Within SevenNet-l3i5 (machine-learned potential), tetragonal Ti-Mn-Pd compound TiMnPd6 (P4/mmm) (under 10 GPa pressure) is found to have an elastic stiffness coefficient c44 of 98.28 GPa, a Poisson's ratio νH in the Hill approximation of 0.345, a speed of sound (longitudinal, polycrystalline) of 5.464 km/s, a S-wave velocity of the polycrystalline material of 2.656 km/s and a Debye temperature from elastic constants of 364.8 K.

monoclinic ordered Si0.5Ge0.3Sn0.2 (Cm) was studied in r²SCAN, where its lattice parameter along the a axis equals 13.42 Å, its lattice parameter b equals 4.039 Å, its c equals 9.902 Å, its ρ equals 4.232 g/cm³, its mean nearest-neighbour distance equals 2.425 Å and its lattice angle β of the conventional cell equals 119.4 degrees.

Ba2FeTaO6 (P4/mmm) was studied in HSE (remark: not the ground state), where its magnetic moment per atom equals 0.5 μB/atom.

Within MACE-MPA-0 (machine-learned potential), hexagonal Ca-Ir-In compound CaIr2In9 (P6/mmm) (remark: without LO-TO splitting) is found to have a highest optical phonon frequency at Γ of 213 cm^-1.